Calculated properties

1. HfCl (R-3m, #166): r²SCAN+rVV10 theoretical density 8.21 g cm⁻³, formation energy with respect to competing phases -128 meV per atom, cohesive energy 5.53 eV/atom, density of states at the Fermi energy 0.18 per eV per atom
2. V5Sb4 (I4/m, #87): DFT (r2SCAN) theoretical density 6.68 g cm⁻³, formation energy with respect to competing phases 65 meV per atom, cohesive energy 3.94 eV/atom, density of states at the Fermi energy 0.31 per eV per atom
3. GeTe (R-3m, #166): r²SCAN+D4 theoretical density 5.76 g cm⁻³, density of states at the Fermi energy 0.026 per eV per atom; vs measured: GeTe (rhombohedral, low-temperature, R3m): density 6.29 g/cm³ (x-ray density)
4. Ni4ZnSb2 (R3m): DFT (r2SCAN) theoretical density 9.07 g cm⁻³, formation energy with respect to competing phases 90 meV per atom, cohesive energy 3.72 eV/atom, density of states at the Fermi energy 0.58 per eV per atom
5. Mg2FeH6 (Fm-3m, #225): DFT (r2SCAN) theoretical density 2.85 g cm⁻³, formation energy with respect to competing phases -132 meV per atom, cohesive energy 2.78 eV/atom; vs measured: density 2.72 g/cm³
6. La2Pr2O4Se3 (Amm2, #38): hybrid DFT (HSE06) theoretical density 6.25 g cm⁻³, formation energy with respect to competing phases -2 meV per atom
7. Ca2La3H13 (C2/m, #12): DFT (r2SCAN) theoretical density 4.06 g cm⁻³, cohesive energy 3.26 eV/atom
8. LiTh4Sb2Te3 (P63/mmc, #194): r²SCAN+rVV10 theoretical density 8.31 g cm⁻³, formation energy with respect to competing phases 30 meV per atom, cohesive energy 5.20 eV/atom, density of states at the Fermi energy 0.62 per eV per atom
9. MnCN2 (R-3m, #166): DFT (r2SCAN) theoretical density 3.46 g cm⁻³, formation energy with respect to competing phases 6 meV per atom, cohesive energy 5.41 eV/atom
10. ErRh3B2 (P6/mmm, #191): DFT (r2SCAN) theoretical density 10.63 g cm⁻³, formation energy with respect to competing phases -2 meV per atom, density of states at the Fermi energy 0.37 per eV per atom
11. BaGd3Pt4 (Pmmn, #59): DFT (r2SCAN) theoretical density 11.79 g cm⁻³, formation energy with respect to competing phases 33 meV per atom, cohesive energy 5.75 eV/atom, density of states at the Fermi energy 0.52 per eV per atom
12. BaCu2S2 (Pnma, #62): DFT (r2SCAN) theoretical density 5.67 g cm⁻³, formation energy with respect to competing phases 3 meV per atom, cohesive energy 4.27 eV/atom
13. ThRu2As2 (I4/mmm, #139): DFT (r2SCAN) theoretical density 10.70 g cm⁻³, formation energy with respect to competing phases 78 meV per atom, cohesive energy 5.61 eV/atom, density of states at the Fermi energy 0.54 per eV per atom
14. Li2SiO3 (Cmc21, #36): DFT (r2SCAN) theoretical density 2.55 g cm⁻³, cohesive energy 5.46 eV/atom; vs measured: density 2.52 g/cm³
15. BeInF5 (C2/c, #15): r²SCAN+rVV10 theoretical density 3.71 g cm⁻³, formation energy with respect to competing phases 30 meV per atom, cohesive energy 4.67 eV/atom
16. Cs2GeF6 (Fm-3m): DFT (r2SCAN) theoretical density 4.14 g cm⁻³, formation energy with respect to competing phases -65 meV per atom, cohesive energy 4.19 eV/atom; vs measured: density 4.1 g/cm³ (298 K)
17. Na2Ti2As2H (I4/mmm, #139): r²SCAN+rVV10 theoretical density 4.00 g cm⁻³, formation energy with respect to competing phases -4 meV per atom, cohesive energy 3.72 eV/atom, density of states at the Fermi energy 0.28 per eV per atom
18. ThN2H2 (P-3m1): r²SCAN+rVV10 theoretical density 6.69 g cm⁻³, cohesive energy 5.14 eV/atom; vs measured: ThN2H2 (R-3m): density 7.01 g/cm³ (powder, X-ray density)
19. LaZrGe (I4/mmm, #139): DFT (r2SCAN) theoretical density 6.44 g cm⁻³, formation energy with respect to competing phases 30 meV per atom, cohesive energy 5.25 eV/atom, density of states at the Fermi energy 0.59 per eV per atom
20. BaCO3 (R3m, #160): DFT (r2SCAN) theoretical density 4.38 g cm⁻³, formation energy with respect to competing phases 21 meV per atom, cohesive energy 6.06 eV/atom; vs measured: BaCO3 (γ (orthorhombic), Pnma): density 4.28 g/cm³
21. LaSmThAl6 (R3m, #160): DFT (r2SCAN) theoretical density 5.46 g cm⁻³, formation energy with respect to competing phases 39 meV per atom, density of states at the Fermi energy 0.38 per eV per atom
22. CsPbF3 (R3c, #161): DFT (r2SCAN) theoretical density 5.97 g cm⁻³, formation energy with respect to competing phases -15 meV per atom, cohesive energy 3.93 eV/atom; vs measured: CsPbF3 (Pm-3m): density 6 g/cm³
23. PbMg2I6 (P-3m1, #164): r²SCAN+rVV10 theoretical density 5.11 g cm⁻³, formation energy with respect to competing phases 18 meV per atom, cohesive energy 2.76 eV/atom
24. LaBr2F (P63/mmc): r²SCAN+D3 theoretical density 4.88 g cm⁻³, formation energy with respect to competing phases 1 meV per atom
25. KH4F5 (P4/nbm, #125): r²SCAN+rVV10 theoretical density 1.93 g cm⁻³, formation energy with respect to competing phases -1 meV per atom, cohesive energy 3.50 eV/atom; vs measured: KH4F5 (scheelite type, I41/a): density 1.7 g/cm³ (single crystal, X-ray density, single-crystal X-ray diffraction)
26. La4AlTe3 (Pm-3m, #221): r²SCAN+rVV10 theoretical density 5.97 g cm⁻³, formation energy with respect to competing phases 27 meV per atom, cohesive energy 4.99 eV/atom, density of states at the Fermi energy 0.35 per eV per atom
27. Li3AgTe2 (I-42d, #122): DFT (r2SCAN) theoretical density 4.55 g cm⁻³, formation energy with respect to competing phases 5 meV per atom, cohesive energy 2.94 eV/atom
28. Pb2OS (C2/c, #15): r²SCAN+rVV10 theoretical density 8.54 g cm⁻³, formation energy with respect to competing phases 40 meV per atom, cohesive energy 3.96 eV/atom
29. GaCl (C2/m, #12): r²SCAN+rVV10 theoretical density 3.29 g cm⁻³, formation energy with respect to competing phases 43 meV per atom, cohesive energy 3.07 eV/atom
30. ZrNF (P21/m, #11): r²SCAN+rVV10 theoretical density 5.44 g cm⁻³, formation energy with respect to competing phases 23 meV per atom, cohesive energy 6.75 eV/atom
31. Ba2HgTeO6 (R-3, #148): r²SCAN+rVV10 theoretical density 7.73 g cm⁻³, formation energy with respect to competing phases -17 meV per atom, cohesive energy 4.49 eV/atom
32. Ca4PtO6 (R-3c, #167): DFT (r2SCAN) theoretical density 5.34 g cm⁻³, formation energy with respect to competing phases 5 meV per atom, cohesive energy 5.40 eV/atom